Simulation summary

According to DFT-r2SCAN, La$_{3}$Ru$_{3}$Zn$_{8}$ (Immm) has a La 5d PDOS at E$_{F}$ (states/eV/La atom) of 0.70, a La 4f PDOS at E$_{F}$ (states/eV/La atom) of 0.090, a Ru 4d PDOS at E$_{F}$ (states/eV/Ru atom) of 0.66 and a Zn 3d PDOS at E$_{F}$ (states/eV/Zn atom) of 0.012.
At the DFT-r2SCAN level, Sr$_{2}$PbSnO$_{6}$ (P2$_{1}$/c) shows an average volume per atom of 14.0 Å³/atom.